Simulation summary

NaSbS2 (C2/m, #12), +3% biaxial strain parallel to (001) by DFT-r2SCAN (remark: doubtful) -> total energy per atom referenced to zero strain 10.32 meV atom⁻¹
Sn3Pb3C4Ge2 (Pmm2, #25), uniaxial strain ε = -1% along [100] by PET-MAD-S 1.6 (machine-learned potential) -> total energy per atom referenced to zero strain 0.667 meV atom⁻¹, longitudinal stress in uniaxial tension (+) or compression (−) -0.999 GPa
stannite Cu2HgSnS4, -4.5% [100] uniaxial strain, lateral dimensions fixed by GAM -> total energy per atom referenced to zero strain 11.09 meV atom⁻¹, longitudinal stress in uniaxial tension (+) or compression (−) -3.361 GPa
Hf2Ge (I4/mcm, #140), +3% [110] uniaxial strain, lateral dimensions fixed by MACE-MPA-0 (machine-learned potential) -> total energy per atom referenced to zero strain 12.95 meV atom⁻¹, longitudinal stress in uniaxial tension (+) or compression (−) 6.914 GPa
PtPdSi2 (P2_1/m, #11), (010)-plane biaxial strain: +3.6%, cell clamped out of plane by PET-OMAD-S (machine-learned potential) -> total energy per atom referenced to zero strain 40.19 meV atom⁻¹, average in-plane normal stress (+ tensile, − compressive) 11.22 GPa
RhPd4Zn5 (P4/mmm, #123), uniaxial strain ε = +3% along [001] by MACE-MPA-0 (machine-learned potential) -> total energy per atom referenced to zero strain 0.961 meV atom⁻¹, longitudinal stress in uniaxial tension (+) or compression (−) 0.619 GPa
Cr3Ge (Pm-3n, #223), -1.5% biaxial strain parallel to (111) by DFT-PBEsol -> total energy per atom referenced to zero strain 8.675 meV atom⁻¹, average in-plane normal stress (+ tensile, − compressive) -7.485 GPa
PuGa (I4/mmm, #139), uniaxial strain ε = +2.25% along [110] by SevenNet-0 (machine-learned potential) (remark: doubtful) -> total energy per atom referenced to zero strain 3.066 meV atom⁻¹, longitudinal stress in uniaxial tension (+) or compression (−) 1.866 GPa
CoNi6Sb (P4/mmm, #123), +1% biaxial strain parallel to (110) by PET-OMat-S (machine-learned potential) -> total energy per atom referenced to zero strain 2.099 meV atom⁻¹, average in-plane normal stress (+ tensile, − compressive) 2.809 GPa
Sr4In2Zn6Sn3Ge5 (Fmm2), -0.75% biaxial strain in the (001) plane by DFT-PBEsol -> total energy per atom referenced to zero strain 0.913 meV atom⁻¹, average in-plane normal stress (+ tensile, − compressive) -0.907 GPa
Fr3KBr4 (Cmmm, #65), uniaxial strain ε = -1.5% along [010] by PET-MAD-S 1.6 (machine-learned potential) (remark: doubtful: it relaxed to a cell whose proportions differ from the given one's by over 8%) -> total energy per atom referenced to zero strain 0.812 meV atom⁻¹, longitudinal stress in uniaxial tension (+) or compression (−) -0.365 GPa
alpha-As2Te3 (C2/m, #12), [001], [010] shear strain component = +1.5% by PET-OMat-S+D3(BJ) (machine-learned potential) -> total energy per atom referenced to zero strain 0.761 meV atom⁻¹, shear stress component 0.588 GPa
SnGe11 (C222, #21), -1% biaxial strain parallel to (010) by DFT-r2SCAN -> total energy per atom referenced to zero strain 2.188 meV atom⁻¹, average in-plane normal stress (+ tensile, − compressive) -1.466 GPa
C11H17NO3 (P1, #1), uniaxial strain ε = +1.5% along [001] by rVV10 -> total energy per atom referenced to zero strain 0.014 meV atom⁻¹, longitudinal stress in uniaxial tension (+) or compression (−) 0.208 GPa
Bi3As5Te6 (Pm), -2% biaxial strain in the (001) plane by N12 -> total energy per atom referenced to zero strain 4.692 meV atom⁻¹, average in-plane normal stress (+ tensile, − compressive) -1.232 GPa
NbCo2 (P6_3/mmc, #194), -3% biaxial strain parallel to (10-10) by DFT-r2SCAN (remark: doubtful) -> total energy per atom referenced to zero strain 17.49 meV atom⁻¹, average in-plane normal stress (+ tensile, − compressive) -7.376 GPa
Mg2ZnHgSe4 (Cm, #8), uniaxial strain ε = +1% along [100] by DFT-PBEsol -> total energy per atom referenced to zero strain 0.468 meV atom⁻¹, longitudinal stress in uniaxial tension (+) or compression (−) 0.602 GPa
VSiC2 (P3m1, #156), uniaxial strain ε = -1% along [11-20] by MACE-MPA-0 (machine-learned potential) -> total energy per atom referenced to zero strain 0.790 meV atom⁻¹, longitudinal stress in uniaxial tension (+) or compression (−) -2.272 GPa
Rb2KAg3Sb2 (R-3m, #166), +2% biaxial strain parallel to (10-10) by DFT-r2SCAN -> total energy per atom referenced to zero strain 2.069 meV atom⁻¹, average in-plane normal stress (+ tensile, − compressive) 0.494 GPa
CaPdBN (P4/nmm), +3% biaxial strain in the (110) plane, other dimensions held by DFT-PBEsol (remark: doubtful) -> total energy per atom referenced to zero strain 22.80 meV atom⁻¹
Ca4RuO6 (R-3c, #167), uniaxial strain ε = -1.6% along [0001] by MACE-MPA-0 (machine-learned potential) -> total energy per atom referenced to zero strain 2.100 meV atom⁻¹, longitudinal stress in uniaxial tension (+) or compression (−) -3.230 GPa
2H-ScCuO2 (P63/mmc), +3.6% shear strain between [1-100] and [11-20] by rigid-ion Morse (force field) -> total energy per atom referenced to zero strain 1.684 meV atom⁻¹, shear stress component 2.397 GPa
NaIn4I5 (R-3m, #166), +3.6% biaxial strain parallel to (0001) by r2SCAN+rVV10 -> total energy per atom referenced to zero strain 3.789 meV atom⁻¹, average in-plane normal stress (+ tensile, − compressive) 0.416 GPa
α-Mg2V2O7, uniaxial strain ε = -3% along [010] by DFT-PBEsol -> total energy per atom referenced to zero strain 4.486 meV atom⁻¹, longitudinal stress in uniaxial tension (+) or compression (−) -4.027 GPa
scrutinyite (PbO2), -2.4% [100] uniaxial strain, lateral dimensions fixed by DFT (LDA) (remark: doubtful: it relaxed to a cell whose proportions differ from the given one's by over 8%) -> total energy per atom referenced to zero strain 6.899 meV atom⁻¹, longitudinal stress in uniaxial tension (+) or compression (−) -7.184 GPa
ScGaAl2O6 (P-3m1), -3% uniaxial strain along [0001] by PET-OMat-S (machine-learned potential) -> total energy per atom referenced to zero strain 7.487 meV atom⁻¹, longitudinal stress in uniaxial tension (+) or compression (−) -7.743 GPa
CdZn4O5 (I4/mmm, #139), -1% biaxial strain parallel to (001) by MACE-MPA-0 (machine-learned potential) -> total energy per atom referenced to zero strain 1.251 meV atom⁻¹, average in-plane normal stress (+ tensile, − compressive) -1.897 GPa
stannite Cu2ZnGeSe4 (I-42m), +0.75% biaxial strain in the (110) plane by PET-OMat-S (machine-learned potential) -> total energy per atom referenced to zero strain 0.907 meV atom⁻¹, average in-plane normal stress (+ tensile, − compressive) 0.845 GPa
SrMg2Hg6 (Immm, #71), +1.2% biaxial strain parallel to (001) by PET-OMAD-S (machine-learned potential) (remark: doubtful: it relaxed to a cell whose proportions differ from the given one's by over 8%) -> total energy per atom referenced to zero strain 1.041 meV atom⁻¹, average in-plane normal stress (+ tensile, − compressive) 0.554 GPa
RbTaP2O8 (C2/m), +1.5% uniaxial strain along [001], other dimensions held by DFT-r2SCAN -> total energy per atom referenced to zero strain 0.067 meV atom⁻¹, longitudinal stress in uniaxial tension (+) or compression (−) 0.518 GPa
RbKBrI (P4/mmm, #123), +0.8% biaxial strain parallel to (110) by DFT (LDA) -> total energy per atom referenced to zero strain 0.677 meV atom⁻¹, average in-plane normal stress (+ tensile, − compressive) 0.337 GPa
orthorhombic CsPbBr3, +2% [001] uniaxial strain, lateral dimensions fixed by DFT-r2SCAN -> total energy per atom referenced to zero strain 0.942 meV atom⁻¹, longitudinal stress in uniaxial tension (+) or compression (−) 0.429 GPa